Calculated properties

isolated W adatom on strained Rh(111) (in-plane εxx = εyy = −1.5%) by DFT-PBEsol (remark: the same calculation in r2SCAN+rVV10 missed its lab check on metal adatoms) => ΔE_ads from the free atom (negative = exothermic) -7.080 eV
bare InP(110) following hydrogen adsorption, 10.9 × 10¹⁴ cm⁻² H added, periodic surface cell, 1.47 nm² in area by r²SCAN+rVV10 (remark: a rebuilt layer, which a real surface needn't reach) => Q_Bader (mean, before modification) of surface P that ends up bonded to 1 added H -0.85 e
a-In-Ga-O (cation ratio In:Ga = 2:1), O atom (bonded to 2 In and 2 Ga; 3.97 Å from the defect) at interstitial H (charge -1; as a hydroxyl; nearest metals In at 2.4 Å, In at 2.5 Å, In at 2.5 Å, In at 2.9 Å and Ga at 3.2 Å) by DFT (r2SCAN) (remark: such values missed their lab check; a learned potential made the glass; it may ionize in a larger cell; metals trap two of the electrons, and in HSE06 such forms are almost never as stable as charge +1; includes a lasting rearrangement of the glass) => ¹⁷O QCC (C_Q) -1.55 MHz, quadrupolar asymmetry 0.46
first transition state in the aqueous cleavage of the Ge-Ge bond of Ge(GeH3)(OH)2-GeH3 (a cluster model of germanium) by F⁻, 6 further explicit waters, etchant at 1 mol/L, associative path; at this point: Ge-F forms by B3LYP-D4/C-PCM => r(Ge–Ge_leaving) 2.444 Å, magnitude of the unstable-mode frequency 62 1/cm, incipient Ge–F bond length 2.517 Å, angle between the incoming and leaving groups at the reaction center 86 degrees
substitutional Zn at a top-layer Al site of the Al-terminated NiAl(100) surface by RPBE on rescaled rev-vdW-DF2 geometries (remark: the same calculation in rev-vdW-DF2 missed its lab check on pure metals) => segregation energy relative to the equivalent site 5.7 Å below the surface (negative if this site is favored) -0.75 eV
α-gallia, La_Ga, uncharged defect, lanthanum relaxed away from the ideal site by r²SCAN + T-matrix (remark: not checked against measurements; the change in the bonds probably reaches beyond the atoms calculated) => first (lowest) phonon-scattering resonance frequency, from phase shifts, whether sharp or broad 2.8 THz
RuTi in #221, vacancy-mediated migration of Sn, replacing titanium, with a titanium-site vacancy as its partner by PBEsol on r²SCAN geometries (remark: the same calculation in r2SCAN missed its lab check; an upper bound) => activation energy of diffusion at a fixed vacancy concentration 2.63 eV
Si(110) with a single hydrogen atom chemisorbed on each first-layer silicon atom, etch step (*Si)(*SiH)2SiH + H2O(g) + NH3(g) → (*Si)(*SiH)2Si(OH) + H2(g) + NH3(g) (H2O replacing H, with NH3 as the proton's relay), simulation box with 1.25 nm² in-plane area by transition-state theory on HSE06-D3(BJ)//r²SCAN+rVV10 (remark: r2SCAN+rVV10 missed its lab check on barriers) => log10 of the forward rate constant (s⁻¹) at 25 °C, starting from the adsorbed reactant -7.1, log10 of the forward rate constant (s⁻¹) at 250 °C, starting from the adsorbed reactant 0.1, log10 of the forward rate constant (s⁻¹) at 600 °C, starting from the adsorbed reactant 3.8
gas-phase dissociative electron attachment e⁻ + SnCl2(SMe2) → SnCl(SMe2) + Cl⁻ by CCSD(T)//ωB97X-D3(BJ) (remark: not checked against measurements) => Eth (thermochemical, 0 K) 0.50 eV
Zn4SeS3 in P-43m, interstitial Au, an ordered alloy by hybrid DFT (HSE06) (remark: a lower state may be missing; a further charge may be stable; this method missed its lab check) => highest stable charge q 1 e, lowest stable net charge -1 e
hydroxylated α-cristobalite SiO2(101) (single silanols, 4.9 OH/nm²), N atom (in a molecule with no bond to the surface; bonded to 2 C and Si; accepting an H bond from O) of intact adsorbed SiH3(NMe2), adsorbed at a surface density of 0.61 × 10¹⁴ per cm² by HSE06 ΔSCF on r²SCAN+rVV10 geometries (remark: its lab check passed, but had no case like this) => N 1s BE (vs. E_vac of the adsorbate-free surface, one-point calibration to experiment) 404.81 eV
a Si dangling bond (backed by two O and one Si) near the interface of SiO2 on Si0.75Ge0.25(110) strained to Si, 1.4 Å into the amorphous SiO2 from interface 1, total charge 0, reaction: Si-Cl + H2O → Si-OH + HCl by RPBE (remark: one path at one site in one model; a higher saddle may be missing; not checked against measurements) => forward energy barrier 0.85 eV, backward barrier 0.93 eV
θ-Al2O3 in C2/m, Si on Al's site next to Si on Al's site, charge -1, spin 1/2, on the Al site with 4 O at a mean 1.77 Å and the Al site with 6 O at a mean 1.93 Å, about Cs symmetry, nucleus: Al with 6 O at 1.82 to 2.05 Å, 4.78 Å from the atom with the most spin by hybrid DFT (HSE06) (remark: this charge is never the stable one; the isotropic part lacks core polarization) => ²⁷Al Fermi contact coupling A_iso 35.1 MHz, ²⁷Al anisotropic hyperfine constant b (A∥ = a + 2b) 1.77 MHz
NH2/NH-terminated β-Si3N4(0001) (6.0 NH2 nm⁻², 6.0 NH nm⁻²), band of the C-H stretch of CH3 bonded to N (one mode per cell) at the reacting site before the step N-Hf(NH2)(NEtMe)2* + NH3 → N-Hf(NH2)2(NEtMe)* + HNEtMe (earlier: Hf(NEtMe)4 binds at N-H and loses NEtMe as HNEtMe, then NH3 replaces the grafted group's NEtMe with NH2, releasing HNEtMe), computational cell 1.5 nm² in area by DFT-PBEsol (remark: not checked against measurements; rough, from few k-points) => absolute IR intensity A per cell (E ∥ surface, both directions summed) 24 km/mol
wurtzite gallium(III) nitride, Ir_i, charge 0, spin 1/2, about Cs symmetry, nucleus: Ga with 4 N at 1.91 to 2.06 Å and 1 Ir at 2.43 Å, 2.43 Å from the atom with the most spin, mean of 2 alike by r²SCAN on HSE06 geometries (remark: the isotropic part lacks core polarization; in a test radical the isotropic part was over 25% off the all-electron value) => ⁶⁹Ga isotropic hyperfine coupling -91.3 MHz, ⁶⁹Ga anisotropic hyperfine parameter b (A∥ = a + 2b) 4.70 MHz
near-surface Si out-diffusion in Nb(110), 1.6 silicon atoms per square nanometre, from its most stable site 2.15 to 4.3 Å down to its most stable site on the surface by BEEF-vdW on rescaled rev-vdW-DF2 geometries (remark: not checked against measurements; metastable, as a structure with a displaced host atom lies lower; a lower route may have been missed; the saddle leads to a state with a displaced host atom; not the effective barrier, as the route passes a lower minimum that would trap the atom) => saddle-point energy relative to the initial site, ZPE not included 1.19 eV